Crystal	Symmetry	System	Theory	Remark	Result
RhH(CO)3 + NH3 → RhH2(NH2)(CO)3 (gas phase, oxidative addition)	-	-	ωB97X-D3(BJ)	-	ΔSr(T = 298 K, P = 1 bar) -137.5 J/(mol K); reaction zero-point energy change ΔE_ZPE 3.9 kJ/mol
the reaction Al(CH3)2ClF* → Al(CH3)2F* + Cl* on Al-terminated Al3Ta(110)	-	-	r²SCAN+rVV10//rev-vdW-DF2	the same calculation in rev-vdW-DF2 missed its lab check	barrier height from the adsorbed reactant to the transition state 0.74 eV
a-Si3N4 with 4.3 NH2/nm² and 4.3 NH/nm²	-	reaction C5HF6O2* + H2O → Hhfac + OH* at a full inhibitor layer of hexafluoroacetylacetone (enol) (bound by Hhfac + NH2* → C5HO2F6* + NH3; 1.7 per nm²), cell footprint 1.16 nm², gas pressure set to 10 Pa	transition-state theory on HSE06-D3(BJ)//r²SCAN+rVV10	r2SCAN+rVV10 missed its lab check on layers' densities and losses; its edge-sharing tetrahedra may be unusually reactive; one patch of a glass that a learned potential made; the slab has a lower form	Ea(from adsorbed state, 250 °C) in the Arrhenius rate law 1.16 eV; log10 of the rate constant from the adsorbed state in s⁻¹ at 250 °C -0.7; log10 kr (reverse reaction, kr in s⁻¹) at 250 °C -3.1; Arrhenius activation energy for product desorption into the gas phase at 250 °C 0.66 eV; log10 of the desorption rate constant of the gaseous product in s⁻¹ at 250 °C 10.9; log10 γ (γ = reaction probability per collision) at 250 °C -14.1
Mo(NH3)F5(ad) → Mo(NH2)F5(ad) + H(ad) on β-Mo2N(001) (Mo/N-terminated)	-	-	rev-vdW-DF2	this method missed its lab check	barrier height from the adsorbed reactant to the transition state 1.34 eV
single Ir atom on unsupported 1H-phase MoTe2 monolayer with one substitutional O at an upper-face Te site	-	-	r²SCAN+rVV10	not checked against measurements; may not be converged; a trap on the path costs more to leave; from below, a trap on the path costs more to leave	crossing barrier from the upper face to the lower face, with the landed adatom as initial state 0.36 eV; energy barrier for penetration through the sheet from below, measured from the landing site 0.13 eV
HfS2(1L)/Ga2S3(1L) stack (polar Ga2S3, α-In2Se3 prototype)	-	1×1 on 1×1 supercell, polar layer strained to match, polarization pointing away from HfS2, which sits on the sixfold-coordinated side	rev-vdW-DF2 with spin-orbit coupling	not checked against measurements	valence band maximum of HfS2 relative to that of the polar layer 0.473 eV; HfS2 VBM vs. vacuum below the polar layer -5.077 eV; conduction band offset of HfS2 relative to the polar layer -0.166 eV; conduction-band minimum (CBM) energy of HfS2, with the vacuum level below the polar layer set to zero -4.027 eV
a-InGaO (In:Ga = 1:2)	-	In atom (bonded to 5 O at 2.07 to 2.18 Å), quenched, defect-free, sample ID 1	LAK on r²SCAN geometries	such values missed their lab check, which had only other elements; a learned potential made the glass	quadrupole coupling constant C_Q of ¹¹⁵In -242 MHz
amorphous Ga-Zn oxide (Ga:Zn = 1:1)	-	Ga atom (neighbours O at 1.86, 1.88 and 1.94 Å; nearest metal Zn at 2.77 Å; 3.88 Å from the defect) with the most spin in its sphere at an O vacancy holding one H (charge 0; as H on metal; the missing O was bonded to 1 Ga and 3 Zn; nearest metals Zn at 2.0 Å, Zn at 2.0 Å, Ga at 2.0 Å, Zn at 2.1 Å and Zn at 3.6 Å)	LAK on r²SCAN geometries	a learned potential made the glass; this form is never the stable one in HSE06	s-channel spin population in the atom's projector augmented-wave sphere 0.102 electrons; p component of the local spin magnetization in the PAW sphere 0.090 electrons; d-orbital spin population in the atom's PAW sphere 0.014 electrons
cubic tungsten (W)	Im-3m	Cd substituting for W at the unstable stacking fault for 1/2[11-1] slip on (112)	RPBE on r²SCAN geometries	not checked against measurements; the reference site may not be converged	ΔE_seg (site adjacent to the fault plane, nearest position, negative = segregation favored) -0.952 eV
*CH3F → *CH3 + *F over Ir(111)	-	-	RPBE//rev-vdW-DF2	only an estimate, as no saddle converged; the reactant is unbound in this method, so this means little	barrier height from the adsorbed reactant to the transition state 1.31 eV
neutral He atom interacting with a neutral Cr atom in vacuum	-	ΔE = E_pair − ΣE_atom, lowest electronic state identified	scalar-relativistic ωB97M-V	not checked against measurements	two-body interaction energy at 0.05 Å separation 9666.8 eV; two-body interaction energy at 0.07 Å separation 6129.8 eV; two-body interaction energy at 0.1 Å separation 3634.5 eV; two-body interaction energy at 0.125 Å separation 2567.6 eV; two-body interaction energy at 0.15 Å separation 1909.5 eV; two-body interaction energy at 0.2 Å separation 1154.7 eV
CH4(ads) → CH3(ads) + H(ads) on Rh(111) at a CH precoverage of 4.0 nm⁻²	-	1.01 nm² surface supercell	rev-vdW-DF2	-	length of the breaking C-H bond in the transition state 1.52 Å; magnitude of the imaginary frequency at the transition state in the rigid-slab approximation 875 1/cm; q_Bader(ads) at the TS -0.03 e; ZPE correction to the forward barrier -0.13 eV
reactant complex of the gas-phase protolysis Cu(iPr-amd) + HCOOH → Cu(HCOO) + HiPr-amd	-	singlet; HiPr-amd: N,N'-diisopropylacetamidine, iPr-amd: N,N'-diisopropylacetamidinate	ωB97X-D3(BJ)	-	r_H–N (bond formed during the reaction) 3.52 Å; Mayer bond order (MBO) of the H–N bond created during the reaction 0.00
aqueous conversion of [Cu(C4H13N3)(H2O)]⁺ (tetrahedral, singlet, ligand bound by 3 amine N) to [Cu(C4H13N3)]⁺ (T-shaped, singlet, ligand bound by 3 amine N)	-	balanced by liquid water; ligand, in any protonation state: diethylenetriamine	ωB97M-V/SMD//B3LYP-D4 with 12 explicit outer waters and a learned potential's vibrations	not checked against measurements; unsure by about 10 kJ/mol	change in standard Gibbs free energy at 25 °C 19.0 kJ/mol
Si2N2O in the amorphous state	-	reaction Si-N + H2O → Si-OH + H-N of one molecule with one Si-N bond, for a single 1.87 Å bond selected for a low-lying final state, target Si attached to 1 O and 3 N, leaving N 3-fold coordinated by Si at 89° and 153° to the bond	rev-vdW-DF2 on r²SCAN+rVV10 geometries	not checked against measurements; a learned potential made the glass	insertion energy of the intact molecule from the gas phase to a site beside the bond in the empty glass -0.40 eV
phosphorus incorporated at one Si lattice site 0.5 Å beneath the Si-terminated (112) surface of WSi2 (tetragonal)	-	-	BEEF-vdW on rescaled rev-vdW-DF2 geometries	the same calculation in rev-vdW-DF2 missed its lab check on pure metals	reaction energy of P-for-Si substitution by PH3 gas, with 3/2 H2(g) and solid Si as by-products -0.61 eV; segregation energy ΔE_seg referenced to a like site 4.4 Å beneath the surface (negative values favour this site) -0.53 eV
gas-phase dissociation TiCp(OH)2⁻ → Ti(OH)2 + Cp⁻	-	-	ωB97M-V//ωB97X-D3(BJ)	not checked against measurements; a ground state's spin is unsure	D(0 K) 2.23 eV
CuAu-ordered AlGaAs2	-	Ta_i, alloy with ordered site occupancies	G₀W₀@r²SCAN + r²SCAN relaxation energies	a lower state may be missing; spin-orbit coupling matters here, and is left out; less sure for a partly filled d or f shell; a charge may not be stable; not converged with the cell's size; not checked against measurements	ε(0/-1) − Ev 1.92 eV
the reaction HCOO* → HCO* + O* on Cu(111)	-	-	harmonic transition-state theory on RPBE//rev-vdW-DF2	-	decadic logarithm of the forward rate coefficient in s⁻¹ at 200 °C -10.8; decadic logarithm of the forward rate coefficient in s⁻¹ at 300 °C -6.7; decadic logarithm of the forward rate coefficient in s⁻¹ at 400 °C -3.9; lg(k_rev/s⁻¹) at 300 °C, site-normalised, unit coverages 10.2
AlMe2Cl adsorbed on bare rutile TiO2(110)	-	intact molecule, surface coverage 0.87 nm^-2	r²SCAN+rVV10	-	Bader net charge on the adsorbed molecule or its fragments 0.16 e; adsorption-induced vacuum level shift 0.33 eV
monoclinic HZO (HfZrO4)	Pc	Ga_Hf, polar orthorhombic phase, Hf and Zr in alternate (001) planes, charge -2, spin 1/2, about C1 symmetry, nucleus: O with 2 Zr at 2.11 to 2.17 Å, 1 Hf at 2.18 Å and 1 Ga at 2.28 Å, 2.28 Å from the atom with the most spin	r²SCAN on HSE06 geometries	this charge is never the stable one; in a test radical the isotropic part was over 25% off the all-electron value	isotropic hyperfine parameter a for ¹⁷O -81.5 MHz; b(¹⁷O) in A∥ = a + 2b -5.65 MHz
a-InGaZnO4 (low density, 4.75 g/cc)	-	O atom (bonded to 1 In and 2 Zn; 3.49 Å from the defect) at interstitial H (charge -1; as a hydroxyl; nearest metals Ga at 2.4 Å, In at 2.5 Å, In at 2.6 Å, In at 2.8 Å and Ga at 3.0 Å)	HSE06 on r²SCAN geometries	such values missed their lab check; a learned potential made the glass; it may ionize in a larger cell; metals trap two of the electrons, and in HSE06 such forms are almost never as stable as charge +1	¹⁷O quadrupolar coupling constant C_Q 5.88 MHz
Cl2 adsorbed on Ru(0001), with a full layer of H in fcc hollows	-	coverage 0.99 per nm², intact	vdW-DF2	not checked against measurements; at best metastable, as a reacted form is lower in r2SCAN+rVV10	adsorption energy (negative if bound) -0.28 eV
monoclinic zirconium oxide	-	S_O, 3-fold Zr-coordinated O site, mean distance 2.09 Å, total magnetic moment 0 μB for q = +4 and 1 μB for q = +3	HSE06 hybrid DFT	it has rearranged away from the named sites; one charge is never the lowest (negative U); one vibration describes it poorly; such barriers missed their lab check, and real ones can be far lower	classical activation energy for electron capture at charge +4, from the CC diagram 1.04 eV; Marcus electron-capture barrier, q = +4 0.06 eV
gaseous WF6(NMe3)	-	name: hexafluoro(trimethylamine)tungsten	ωB97M-V//ωB97X-D3(BJ)	-	cation ΔE_relax (neutral geometry → loosely bound fragments) -3.10 eV; energy change on geometry relaxation after vertical electron attachment to the neutral (anion breaks into loosely associated fragments) -0.81 eV
cubic tantalum metal (Ta)	Im-3m	B atoms randomly occupying interstitial sites, 3.0 defects per 100 lattice sites	DFT (PBEsol)	-	smallest nearest-neighbour separation between boron atoms 3.24 Å; minimum interatomic distance r_min for B-Ta pairs 2.08 Å; smallest nearest-neighbour separation between tantalum atoms 2.64 Å
amorphous In-Ga-Zn oxide (In:Ga:Zn = 4:1:1)	-	In atom (bonded to 5 O; to 6 O without the defect; 2.82 Å from the defect) at an O vacancy (charge +2; the missing O was bonded to 3 In and 1 Ga; nearest metals In at 2.2 Å, In at 2.4 Å, Ga at 2.6 Å, In at 2.8 Å and In at 3.8 Å)	LAK on r²SCAN geometries	such values missed their lab check, which had only other elements; a learned potential made the glass	quadrupole coupling constant C_Q of ¹¹⁵In 194 MHz
the sublimation Ga2(dmae)2Cl4(s) → Ga2(dmae)2Cl4(g)	-	molecular crystal, space group P21/c, 2 formula units per primitive cell	r²SCAN-D4//rev-vdW-DF2	the same calculation in rev-vdW-DF2 missed its lab check on differences between like compounds	static-lattice sublimation energy 138.0 kJ/mol; heat of sublimation at 298 K 132.8 kJ/mol; van der Waals (D4) contribution to the static-lattice sublimation energy 72.7 kJ/mol
*SiH(CH3)2 → *Si(CH3)2 + *H over Ni(111)	-	-	harmonic transition-state theory on r²SCAN+rVV10//rev-vdW-DF2	the same calculation in rev-vdW-DF2 missed its lab check on barriers	lg(k_rev/s⁻¹) at 300 °C, site-normalised, unit coverages 11.6
a-InZnO (In:Zn = 1:2)	-	O atom (bonded to 2 In and 2 Zn; 2.43 Å from the defect) at an O vacancy (charge +2; the missing O was bonded to 3 In and 2 Zn; nearest metals Zn at 2.2 Å, In at 2.4 Å, In at 2.4 Å, Zn at 2.4 Å and In at 2.6 Å)	r2SCAN meta-GGA	such values missed their lab check; a learned potential made the glass; the sign means little, as η is near 1	¹⁷O quadrupolar coupling constant C_Q -1.58 MHz; EFG asymmetry parameter η 0.92
an extra Li atom in amorphous La2O3	-	charge +1, mean over cells	r2SCAN meta-GGA	not checked against measurements; a learned potential made the glass	ΔE‡ for 10 Å migration from the lowest-energy site 1.76 eV
neutral Cl atom interacting with a neutral Cr atom in vacuum	-	ΔE = E_pair − ΣE_atom, lowest electronic state identified	scalar-relativistic LDA	not checked against measurements	two-body interaction energy at 0.5 Å separation 833.7 eV; two-body interaction energy at 0.6 Å separation 490.0 eV; two-body interaction energy at 0.7 Å separation 294.2 eV; two-body interaction energy at 0.8 Å separation 171.7 eV; two-body interaction energy at 0.9 Å separation 102.4 eV; two-body interaction energy at 1 Å separation 64.29 eV